Computed values

tetragonal ordered Ta$_{0.5}$Nb$_{0.5}$Al$_{3}$ (P4/mmm, no. 123), 1/1 superlattice by hybrid DFT (HSE06) -> density of states within about 0.4 eV of the Fermi level 0.120 states/eV per atom
cubic NbCd$_{3}$ (Pm$\bar{3}$m, no. 221) by optPBE-vdW -> density of states within about 0.4 eV of the Fermi level 0.537 states/eV per atom
VSe2 (P-3m1) by DFT (LDA) -> density of states within about 0.4 eV of the Fermi level 0.689 states/eV per atom, largest spin moment on one atom 0.000 μB, spin polarisation near the Fermi level 0.73 %
orthorhombic AuCuCoSn (Pmmm, no. 47) by OFR2 -> density of states within about 0.4 eV of the Fermi level 0.616 states/eV per atom
A15 Nb$_{3}$Pt by TASK -> density of states within about 0.4 eV of the Fermi level 1.026 states/eV per atom
hexagonal Cr$_{2}$Co$_{2}$SiGe (P$\bar{6}$m2, no. 187), 3/3 superlattice by LAK -> density of states within about 0.4 eV of the Fermi level 0.522 states/eV per atom, spin polarisation near the Fermi level 12.68 %, largest spin moment on one atom 2.776 μB
orthorhombic WPtRhCo (Ama2, no. 40), 1/1 superlattice by rev-vdW-DF2 -> density of states within about 0.4 eV of the Fermi level 0.870 states/eV per atom, spin polarisation near the Fermi level -10.25 %, largest spin moment on one atom 0.800 μB
orthorhombic Pd$_{5}$Pt$_{5}$Ru$_{2}$ (Pmmm, no. 47), 1/1 superlattice by revTPSS -> density of states within about 0.4 eV of the Fermi level 1.492 states/eV per atom
MgCoPtSi2 (C2/m), 1 + 1 superlattice by vdW-DF-C09 -> density of states within about 0.4 eV of the Fermi level 0.500 states/eV per atom
NbMo4 (I4/m) by SG4 -> density of states within about 0.4 eV of the Fermi level 0.535 states/eV per atom
NiRuAl3 (Cmmm), 1 + 1 superlattice by DFT (r2SCAN) -> density of states within about 0.4 eV of the Fermi level 0.437 states/eV per atom
tetragonal Sc$_{2}$AuTl (P4/mmm, no. 123) by WC -> density of states within about 0.4 eV of the Fermi level 0.890 states/eV per atom
BaNiRuGe2 (I-4m2) by DFT-PBEsol -> density of states within about 0.4 eV of the Fermi level 0.409 states/eV per atom
tetragonal W$_{2}$RhCo (P4/mmm, no. 123) by r²SCAN+rVV10 -> density of states within about 0.4 eV of the Fermi level 0.623 states/eV per atom
PtAuAg2 (R3m) by r²SCAN+rVV10 -> density of states within about 0.4 eV of the Fermi level 0.340 states/eV per atom
tetragonal LaYCd$_{6}$ (P4/mmm, no. 123), 1/1 superlattice by DFT-PBEsol -> density of states within about 0.4 eV of the Fermi level 0.370 states/eV per atom, shear modulus (Hill average) 24.73 GPa, Young's modulus (Hill average) 65.83 GPa, Poisson's ratio (Hill average) 0.331, longitudinal speed of sound in a polycrystal 3.465 km/s, transverse speed of sound in a polycrystal 1.742 km/s
tetragonal Mo$_{2}$RhCo (P4/mmm, no. 123) by r²SCAN+rVV10 -> density of states within about 0.4 eV of the Fermi level 0.706 states/eV per atom
Fe2RuRhPt2 (P4mm), 2 + 2 superlattice by DFT (r2SCAN) (remark: doubtful) -> density of states within about 0.4 eV of the Fermi level 0.929 states/eV per atom, spin polarisation near the Fermi level -8.17 %, largest spin moment on one atom 3.318 μB
hexagonal MoAs (P$\bar{6}$m2, no. 187) by OFR2 -> density of states within about 0.4 eV of the Fermi level 0.479 states/eV per atom
tetragonal WNi$_{3}$ (P4/mmm, no. 123) by DFT-PBEsol -> density of states within about 0.4 eV of the Fermi level 1.500 states/eV per atom
AlInB4 (Pmmm), 1 + 1 superlattice by PBEsol+SOC -> density of states within about 0.4 eV of the Fermi level 0.159 states/eV per atom
ScHf2P (Cmcm) by DFT (r2SCAN) -> density of states within about 0.4 eV of the Fermi level 0.751 states/eV per atom
tetragonal CaAu$_{3}$Ga (I4mm, no. 107) by OFR2 -> density of states within about 0.4 eV of the Fermi level 0.383 states/eV per atom
orthorhombic LuScMn$_{2}$Ru$_{2}$Si$_{2}$Ge$_{2}$ (C222, no. 21), 1/1 superlattice by optPBE-vdW -> density of states within about 0.4 eV of the Fermi level 0.506 states/eV per atom, spin polarisation near the Fermi level -3.95 %, largest spin moment on one atom 2.637 μB